Computed values

SCAN run on ordered Sc₂S₁.₅Se₁.₅, substitutional Pb impurity at the Sc site (next to 4 S and 2 Se) in a sheet, sublattice concentration 1/8 (remark: doubtful: the moment doesn't fit the electron count, so bands are partly filled on this k-mesh) finished: net spin moment of the cell = 0.556 μB, largest spin moment on one atom = 0.133 μB